## CoPt$_{2}$NiSi$_{4}$ (Pm), -3% biaxial strain in the (010) plane
r²SCAN results
longest center-to-vertex distance in the Pt coordination polyhedron: 2.887 Å
ε$_{⊥}$ (normal to the (010) plane): 3.678 %

## FePtPd$_{2}$Ni$_{4}$ (Pmm2), -0.5% biaxial strain in the (010) plane
PBEsol results
longest center-to-vertex distance in the Pt coordination polyhedron: 2.726 Å
ε$_{⊥}$ (normal to the (010) plane): 0.585 %

## Pt$_{5}$Se$_{4}$ (P2$_{1}$/c), -4.5% biaxial strain in the (001) plane
r²SCAN results
longest center-to-vertex distance in the Pt coordination polyhedron: 2.688 Å
ε$_{⊥}$ (normal to the (001) plane): 4.660 %

## ZrPt$_{3}$Se$_{8}$ (P2/m), at 4 GPa
PBE+D3(BJ) results
longest center-to-vertex distance in the Pt coordination polyhedron: 2.591 Å
volumetric strain: -6.555 %

## Pt$_{3}$NiGe$_{2}$Si$_{2}$ (Pm), -1.5% biaxial strain in the (001) plane
PBEsol results
longest center-to-vertex distance in the Pt coordination polyhedron: 2.970 Å
ε$_{⊥}$ (normal to the (001) plane): 1.722 %

## TiSnPt$_{2}$S$_{8}$ (C2/m), +3.6% biaxial strain in the (001) plane
PBE results
longest center-to-vertex distance in the Pt coordination polyhedron: 2.446 Å
ε$_{⊥}$ (normal to the (001) plane): -1.764 %

## FePtPdNi (Pmmm), +1% uniaxial strain along [010]
PBEsol results
longest center-to-vertex distance in the Pt coordination polyhedron: 2.699 Å
average lateral strain: -0.364 %

## CoPt$_{2}$NiGe$_{4}$ (Pm), +0.8% uniaxial strain along [100]
r²SCAN results
longest center-to-vertex distance in the Pt coordination polyhedron: 3.002 Å
average lateral strain: -0.311 %

## Sn$_{2}$Pt$_{2}$S$_{7}$Se (Cm), +3% uniaxial strain along [100]
r2SCAN+D3(BJ) results
longest center-to-vertex distance in the Pt coordination polyhedron: 2.494 Å
average lateral strain: -0.587 %

## HfPtSe$_{4}$ (C2/m), -1.6% biaxial strain in the (100) plane
r2SCAN+D3(BJ) results
longest center-to-vertex distance in the Pt coordination polyhedron: 2.554 Å
ε$_{⊥}$ (normal to the (100) plane): 1.246 %

## PtNi$_{3}$SiGe$_{3}$ (Pm), -2.4% uniaxial strain along [001]
PBE results
longest center-to-vertex distance in the Pt coordination polyhedron: 2.899 Å
average lateral strain: 0.785 %

## MnFePtNi (Pmmm), -2.4% biaxial strain in the (001) plane
LDA results
longest center-to-vertex distance in the Pt coordination polyhedron: 2.563 Å
ε$_{⊥}$ (normal to the (001) plane): 2.336 %

## Mn2PtNi (Pmmm)
LDA results
remark: doubtful
longest center-to-vertex distance in the Pt coordination polyhedron: 2.636 Å

## PdPt2NiSi4 (Pm), at 4 GPa
r²SCAN results
longest center-to-vertex distance in the Pt coordination polyhedron: 2.896 Å
volumetric strain: -2.080 %

## HfPtSi$_{2}$ (Pmn2$_{1}$), -2.4% biaxial strain in the (001) plane
PBE results
longest center-to-vertex distance in the Pt coordination polyhedron: 2.751 Å
ε$_{⊥}$ (normal to the (001) plane): 2.936 %

## RuPtNi2Ge4 (Pm), +0.75% biaxial strain in the (010) plane
LDA results
longest center-to-vertex distance in the Pt coordination polyhedron: 2.933 Å
ε$_{⊥}$ (normal to the (010) plane): -1.141 %